Computed values

Compound & Space group & System & Theory & Remark & Formation energy per atom [eV atom⁻¹] \\
\hline
WMoGeSi$_3$ & Amm2 & - & r2SCAN & - & -0.26 \\
Ga$_2$TeSe & P$\bar{6}$m2 & - & PBE+D3(BJ) & - & -0.41 \\
ZrSnTe$_4$ (zirconium tin telluride) & P2/m & - & PET-MAD-S 1.6 (machine-learned potential) & doubtful: it includes the strain energy of another functional's geometry & -0.56 \\
SnGeSi$_{14}$ & Amm2 & - & TPSS & doubtful: it includes the strain energy of another functional's geometry & 0.05 \\
ZrVMnOs intermetallic & F$\bar{4}$3m & - & PBE & - & -0.22 \\
Zn$_2$InAl$_3$O$_8$ (zinc indium aluminum oxide) & Cm & - & r2SCAN & doubtful: it includes the strain energy of another functional's geometry & -2.50 \\
Mg$_4$Zn$_3$O$_7$ (magnesium zinc oxide) & R$\bar{3}$m & - & BLYP & doubtful: it includes the strain energy of another functional's geometry & -2.33 \\
Sr$_3$Ca$_5$ intermetallic & I4/mmm & - & BLYP & doubtful: it includes the strain energy of another functional's geometry & 0.02 \\
MnCo$_2$ intermetallic & P$\bar{3}$m1 & - & PET-OMat-S (machine-learned potential) & - & 0.07 \\
InBNSb & P3m1 & - & PET-OMAD-S (machine-learned potential) & - & 0.10 \\
RbLi4La & P6/mmm, hexagonal & - & PET-OMat-S (machine-learned potential) & - & 0.22 \\
HfVO4 & Pmc21 & - & PBEsol & doubtful & -2.90 \\
W$_4$Se$_7$Te & Pm & - & MACE-MPA-0+D3(BJ) (machine-learned potential) & - & -0.53 \\
WMoS$_2$Te$_2$ & Pm & freestanding sheet, 1-layer & LDA & doubtful: it includes the strain energy of another functional's geometry & -0.57 \\
CdHfO$_3$ (cadmium hafnium oxide) & R32 & - & LDA & doubtful: it includes the strain energy of another functional's geometry & -2.79 \\
MgSnSSe & R3m & - & vdW-DF2 & doubtful: it includes the strain energy of another functional's geometry & -0.89 \\